{"formula": "elementary step Ru(C2H5)Cp(CO)2* → Ru(CH3CH)Cp(CO)2* + H* on the Ru(10-15) surface precovered with 8.9 CO species per nm²", "case": "supercell area of 1.69 nm²", "xc": "harmonic transition-state theory on RPBE//rev-vdW-DF2", "remark": "any barrier to entering the layer is left out; may be too fast, as any rise to the separated fragments isn't counted", "log10 of the reaction probability per collision from the gas (300 °C, if the layer doesn't block it)": -26.0}
{"formula": "splitting of surface-bound CH3CH2OH into surface-bound CH3CH2O and H on the molybdenum (110) surface already carrying 2.3 cyclopentadienyl ligands per square nanometer", "case": "supercell area of 1.75 nm²", "xc": "harmonic transition-state theory on r2SCAN+rVV10//rev-vdW-DF2", "remark": "the same calculation in rev-vdW-DF2 missed its lab check on clean surfaces' barriers; any barrier to entering the layer is left out", "log10 of the reaction probability per collision from the gas (300 °C, if the layer doesn't block it)": 0.0}
{"formula": "elementary step SiH3N(CH3)2* → SiH2N(CH3)2* + H* on CoSi(100) (Co/Si termination, PF3 precoverage 4.3 nm⁻²)", "case": "supercell area of 1.17 nm²", "xc": "harmonic transition-state theory on RPBE//rev-vdW-DF2", "remark": "may be too fast, as any rise to the separated fragments isn't counted", "log10 of the reaction probability per collision from the gas (300 °C, if the layer doesn't block it)": -9.1}
{"formula": "reaction Ru(chd)(CO)3* → Ru(cyclo[CH2CHCHCHCHCH])(CO)3* + H* on Al-terminated RuAl(100) precovered with 1.9 CH3CH(CH2)CH3 per nm²", "case": "1.61 nm² cell, chd: 1,3-cyclohexadiene", "xc": "harmonic transition-state theory on r2SCAN+rVV10//rev-vdW-DF2", "remark": "the same calculation in rev-vdW-DF2 missed its lab check on clean surfaces' barriers; any barrier to entering the layer is left out; may be too fast, as any rise to the separated fragments isn't counted", "log10 of the reaction probability per collision from the gas (300 °C, if the layer doesn't block it)": -2.4}
{"formula": "the reaction Ni(iPr-dad)2* → Ni(iPr-dad)* + iPr-dad* on Ni/Si-terminated NiSi(111) precovered with 1.3 N(CH3)2 per nm²", "case": "1.54 nm² cell, iPr-dad: 1,4-diisopropyl-1,4-diazabutadiene", "xc": "harmonic transition-state theory on RPBE//rev-vdW-DF2", "remark": "the barrier may be too high, as the path starts above the reactants' lowest state; any barrier to entering the layer is left out; DFT didn't follow the whole path; may be too fast, as any rise to the separated fragments isn't counted", "log10 of the reaction probability per collision from the gas (300 °C, if the layer doesn't block it)": -28.4}
{"formula": "reaction Cu(P(CH3)3)(Cp)* → Cu(cyclo[CCHCHCHCH])(P(CH3)3)* + H* on Al-terminated θ-CuAl2(001) precovered with 16.4 H per nm²", "case": "supercell area of 1.83 nm²", "xc": "harmonic transition-state theory on RPBE//rev-vdW-DF2", "remark": "the surface itself rearranges; the layer rearranges into a higher form than its reference, and a lower one may exist; may include a further rebuilding of the surface; may be too fast, as any rise to the separated fragments isn't counted", "log10 of the reaction probability per collision from the gas (300 °C, if the layer doesn't block it)": -26.1}
{"formula": "the reaction Ir(C2H4)2(acac)* → Ir(C2H4)(acac)* + C2H4* on Ir(111) precovered with 6.2 CH3 per nm²", "case": "1.61 nm² cell, acac: acetylacetonate", "xc": "harmonic transition-state theory on RPBE//rev-vdW-DF2", "remark": "a lower path may have been missed; no saddle was found on the path; may be too fast, as any rise to the separated fragments isn't counted", "log10 of the reaction probability per collision from the gas (300 °C, if the layer doesn't block it)": -48.5}
{"formula": "reaction Mo((CH3)3CN)2(N(CH3)2)2* → Mo((CH3)3CN)2(CH3NCH2)(N(CH3)2)* + H* on Si-terminated tetragonal MoSi2(112) precovered with 3.6 I per nm²", "case": "supercell area of 1.65 nm²", "xc": "harmonic transition-state theory on RPBE//rev-vdW-DF2", "remark": "any barrier to entering the layer is left out; may be too fast, as any rise to the separated fragments isn't counted", "log10 of the reaction probability per collision from the gas (300 °C, if the layer doesn't block it)": -36.3}
{"formula": "the reaction Rh(CH2CHCH2)(CO)2* → Rh(CH2CHCH2)(CO)* + CO* on Si-terminated MnP-type RhSi(011) (axes b < a < c) precovered with 12.6 H per nm²", "case": "1.58 nm² cell", "xc": "harmonic transition-state theory on optB88-vdW//rev-vdW-DF2", "remark": "the same calculation in rev-vdW-DF2 missed its lab check on clean surfaces' barriers; the surface itself rearranges; the layer rearranges into a higher form than its reference, and a lower one may exist; no saddle was found on the path; may be too fast, as any rise to the separated fragments isn't counted", "log10 of the reaction probability per collision from the gas (300 °C, if the layer doesn't block it)": -3.3}
{"formula": "decomposition of TiBr4* into TiBr3* and Br* over Si-terminated C54 TiSi2(111) with CH3 preadsorbed at 8.8 × 10¹⁴ cm⁻²", "case": "supercell area of 1.36 nm²", "xc": "harmonic transition-state theory on RPBE//rev-vdW-DF2", "remark": "the surface itself rearranges; the layer rearranges into a higher form than its reference, and a lower one may exist; may include a further rebuilding of the surface; may be too fast, as any rise to the separated fragments isn't counted", "log10 of the reaction probability per collision from the gas (300 °C, if the layer doesn't block it)": -27.0}
{"formula": "the reaction Rh(C2H4)2(acac)* → Rh(C2H4)(acac)* + C2H4* on Rh(111) precovered with 5.7 NH per nm²", "case": "1.57 nm² cell, acac: acetylacetonate", "xc": "harmonic transition-state theory on optB88-vdW//rev-vdW-DF2", "remark": "the same calculation in rev-vdW-DF2 missed its lab check on clean surfaces' barriers; the barrier may be far too high, as the path may not begin at the reactant's lowest pose; any barrier to entering the layer is left out; DFT didn't follow the whole path; may be too fast, as any rise to the separated fragments isn't counted", "log10 of the reaction probability per collision from the gas (300 °C, if the layer doesn't block it)": -5.3}
{"formula": "reaction Ni(iPr-dad)2* → Ni(iPr-dad)* + iPr-dad* on Al/Ni-terminated NiAl(110) precovered with 21.9 Ni per nm²", "case": "1.64 nm² cell, iPr-dad: 1,4-diisopropyl-1,4-diazabutadiene", "xc": "harmonic transition-state theory on RPBE//rev-vdW-DF2", "remark": "the barrier may be far too high, as the path may not begin at the reactant's lowest pose; may include the slab's own magnetism; the program warned about an electronic state; DFT didn't follow the whole path; may be too fast, as any rise to the separated fragments isn't counted", "log10 of the reaction probability per collision from the gas (300 °C)": -18.7}